{"compound": "H_fcc/Ru(0001) at θ_H = 1", "system": "surface Ru atom (bonded to 4 H and 9 Ru; 0.1 Å above the adsorbate-free surface's top heavy atom) beside reacted Br2 (split into 2 × Br (on Ru)), θ = 0.99 nm⁻²", "method": "r2SCAN on r2SCAN+rVV10 geometries", "remark": "other products may be lower", "Ru Bader charge (ground state) [e]": 0.19, "atoms-in-molecules (AIM) charge on Ru with the core vacancy present and its charge counted [e]": -0.16}